Calculated properties

We ran r2SCAN on trigonal Ag$_4$Zn$_7$Ga (P$\bar{3}$m1) and found that its Drude plasma energy ħΩ_p is 7.70 eV, its rms Fermi velocity ⟨v_F²⟩^(1/2) is 11.4 ×10⁵ m/s, its product of resistivity and mean free path is 10.2 ×10⁻¹⁶ Ω m², its ħω_p,min is 7.53 eV, its largest principal plasma frequency is 7.78 eV and its ρ$_{0λ}$ along the best axis is 9.48 ×10⁻¹⁶ Ω m². When monoclinic MnPt$_3$Zn (C2/c) is calculated with r2SCAN, the Drude plasma energy ħΩ_p is 3.36 eV, the rms Fermi velocity ⟨v_F²⟩^(1/2) is 3.63 ×10⁵ m/s, the product of resistivity and mean free path is 18.3 ×10⁻¹⁶ Ω m², the ħω_p,min is 2.92 eV, the largest principal plasma frequency is 3.94 eV and the ρ$_{0λ}$ along the best axis is 14.4 ×10⁻¹⁶ Ω m². We ran r2SCAN on orthorhombic CrNi$_2$Si$_3$ (Pmc2$_1$) and found that its Drude plasma energy ħΩ_p is 3.35 eV, its rms Fermi velocity ⟨v_F²⟩^(1/2) is 4.70 ×10⁵ m/s, its product of resistivity and mean free path is 21.6 ×10⁻¹⁶ Ω m², its ħω_p,min is 1.82 eV, its largest principal plasma frequency is 3.96 eV and its ρ$_{0λ}$ along the best axis is 14.9 ×10⁻¹⁶ Ω m². We ran r2SCAN on tetragonal La$_2$Pd$_2$Ag (P4/mbm) and found that its Drude plasma energy ħΩ_p is 3.42 eV, its rms Fermi velocity ⟨v_F²⟩^(1/2) is 3.80 ×10⁵ m/s, its product of resistivity and mean free path is 17.4 ×10⁻¹⁶ Ω m², its ħω_p,min is 3.34 eV, its largest principal plasma frequency is 3.56 eV and its ρ$_{0λ}$ along the best axis is 15.3 ×10⁻¹⁶ Ω m². When tetragonal Zr$_2$Co$_2$Ir$_2$ZnIn (P$\bar{4}$m2) is calculated with r2SCAN, the Drude plasma energy ħΩ_p is 3.75 eV, the rms Fermi velocity ⟨v_F²⟩^(1/2) is 5.62 ×10⁵ m/s, the product of resistivity and mean free path is 20.4 ×10⁻¹⁶ Ω m², the ħω_p,min is 3.48 eV, the largest principal plasma frequency is 3.87 eV and the ρ$_{0λ}$ along the best axis is 20.0 ×10⁻¹⁶ Ω m². When orthorhombic CrO$_2$ (Pnma) is calculated with r²SCAN+U, the Drude plasma energy ħΩ_p is 1.01 eV, the rms Fermi velocity ⟨v_F²⟩^(1/2) is 1.75 ×10⁵ m/s, the product of resistivity and mean free path is 88.8 ×10⁻¹⁶ Ω m², the ħω_p,min is 0.91 eV, the largest principal plasma frequency is 1.15 eV and the ρ$_{0λ}$ along the best axis is 75.9 ×10⁻¹⁶ Ω m². Measurements on CrO2 (rutile, P42/mnm) find a plasma energy of 2 eV (film, approximate, decoupled (unscreened) plasma energy, optical reflectivity). When orthorhombic BaPdP$_2$ (Cmcm) is calculated with r2SCAN, the Drude plasma energy ħΩ_p is 3.91 eV, the rms Fermi velocity ⟨v_F²⟩^(1/2) is 6.26 ×10⁵ m/s, the product of resistivity and mean free path is 21.8 ×10⁻¹⁶ Ω m², the ħω_p,min is 2.09 eV, the largest principal plasma frequency is 5.04 eV and the ρ$_{0λ}$ along the best axis is 14.6 ×10⁻¹⁶ Ω m². When tetragonal Hf$_2$PtCu$_3$ (P4mm) is calculated with r2SCAN, the Drude plasma energy ħΩ_p is 3.51 eV, the rms Fermi velocity ⟨v_F²⟩^(1/2) is 4.99 ×10⁵ m/s, the product of resistivity and mean free path is 21.7 ×10⁻¹⁶ Ω m², the ħω_p,min is 2.10 eV, the largest principal plasma frequency is 4.03 eV and the ρ$_{0λ}$ along the best axis is 16.2 ×10⁻¹⁶ Ω m². We ran r2SCAN on tetragonal Zr$_3$Ru$_2$Ag (P4/mmm) and found that its Drude plasma energy ħΩ_p is 3.96 eV, its rms Fermi velocity ⟨v_F²⟩^(1/2) is 4.46 ×10⁵ m/s, its product of resistivity and mean free path is 15.4 ×10⁻¹⁶ Ω m², its ħω_p,min is 2.70 eV, its largest principal plasma frequency is 4.46 eV and its ρ$_{0λ}$ along the best axis is 12.1 ×10⁻¹⁶ Ω m². We ran r²SCAN+rVV10 on rhombohedral BaSrPtAl (R3m) and found that its Drude plasma energy ħΩ_p is 2.84 eV, its rms Fermi velocity ⟨v_F²⟩^(1/2) is 4.05 ×10⁵ m/s, its product of resistivity and mean free path is 28.8 ×10⁻¹⁶ Ω m², its ħω_p,min is 1.82 eV, its largest principal plasma frequency is 3.23 eV and its ρ$_{0λ}$ along the best axis is 22.9 ×10⁻¹⁶ Ω m². We ran r2SCAN on cubic LaScMgGa (F$\bar{4}$3m) and found that its Drude plasma energy ħΩ_p is 2.79 eV, its rms Fermi velocity ⟨v_F²⟩^(1/2) is 3.23 ×10⁵ m/s and its product of resistivity and mean free path is 22.0 ×10⁻¹⁶ Ω m². When monoclinic PdAg$_4$Au (C2/m) is calculated with r2SCAN, the Drude plasma energy ħΩ_p is 6.97 eV, the rms Fermi velocity ⟨v_F²⟩^(1/2) is 11.2 ×10⁵ m/s, the product of resistivity and mean free path is 11.6 ×10⁻¹⁶ Ω m², the ħω_p,min is 6.52 eV, the largest principal plasma frequency is 7.62 eV and the ρ$_{0λ}$ along the best axis is 9.91 ×10⁻¹⁶ Ω m². We ran r2SCAN on hexagonal Ni$_3$Pt (P6$_3$/mmc) and found that its Drude plasma energy ħΩ_p is 5.67 eV, its rms Fermi velocity ⟨v_F²⟩^(1/2) is 4.17 ×10⁵ m/s, its product of resistivity and mean free path is 8.69 ×10⁻¹⁶ Ω m², its ħω_p,min is 5.66 eV, its largest principal plasma frequency is 5.67 eV and its ρ$_{0λ}$ along the best axis is 8.62 ×10⁻¹⁶ Ω m². When tetragonal ZnGaAl$_2$ (P4/mmm) is calculated with r2SCAN, the Drude plasma energy ħΩ_p is 11.87 eV, the rms Fermi velocity ⟨v_F²⟩^(1/2) is 16.0 ×10⁵ m/s, the product of resistivity and mean free path is 5.85 ×10⁻¹⁶ Ω m², the ħω_p,min is 11.74 eV, the largest principal plasma frequency is 12.12 eV and the ρ$_{0λ}$ along the best axis is 5.60 ×10⁻¹⁶ Ω m². We ran r2SCAN on rhombohedral Ca$_4$In$_3$ (R$\bar{3}$) and found that its Drude plasma energy ħΩ_p is 2.73 eV, its rms Fermi velocity ⟨v_F²⟩^(1/2) is 4.23 ×10⁵ m/s, its product of resistivity and mean free path is 30.1 ×10⁻¹⁶ Ω m², its ħω_p,min is 2.71 eV, its largest principal plasma frequency is 2.74 eV and its ρ$_{0λ}$ along the best axis is 30.1 ×10⁻¹⁶ Ω m². When orthorhombic Sc$_3$Mn$_4$Ge$_4$ (Immm) is calculated with r2SCAN, the Drude plasma energy ħΩ_p is 1.60 eV, the rms Fermi velocity ⟨v_F²⟩^(1/2) is 1.45 ×10⁵ m/s, the product of resistivity and mean free path is 30.4 ×10⁻¹⁶ Ω m², the ħω_p,min is 1.45 eV, the largest principal plasma frequency is 1.68 eV and the ρ$_{0λ}$ along the best axis is 26.4 ×10⁻¹⁶ Ω m².